DFT results

| Crystal | Theory | Smallest cross-interface atomic separation [Å] | Dipole potential step across the interface [eV] |
|---|---|---|---|
| SnF₃ (110) with a NbRu (101) overlayer | r2SCAN+rVV10 | 1.90 | -1.12 |
| calcium iodide (0001) with a HgIn (112̄0) overlayer | r2SCAN+rVV10 | 3.48 | 0.38 |
| antimony trisulfide (101) with a cobalt disilicide (110) overlayer | r2SCAN+rVV10 | 2.14 | -0.55 |
| P21/m MoTe2(001) on P21/m V2O5(001) | r2SCAN+rVV10 | 3.09 | -2.53 |
| hexagonal silicon nitride (101̄0) with a Zr₃Al₃C₅ (0001) overlayer | r2SCAN+rVV10 | 1.91 | -2.24 |
| R-3m Sb(0001) on R3m InGaZnO4(11-20) | r2SCAN+rVV10 | 2.09 | -0.43 |
| lithium tantalate (112̄0) with a titanium diantimonide (110) overlayer | r2SCAN+rVV10 | 1.96 | 1.06 |
| lithium telluride (111) with a ScPd₃ (110) overlayer | r2SCAN+rVV10 | 2.58 | 1.41 |
| rubidium oxide (111) with a tin (110) overlayer | r2SCAN+rVV10 | 3.83 | 2.90 |
| vanadium pentoxide (001) with a LaMg₂ (111) overlayer | r2SCAN+rVV10 | 1.98 | -4.06 |
| cubic carbon (100) with a copper monotelluride (001) overlayer | r2SCAN+rVV10 | 3.26 | -0.49 |
| barium tritelluride (100) with an iron monostannide (0001) overlayer | r2SCAN+rVV10 | 2.50 | 0.10 |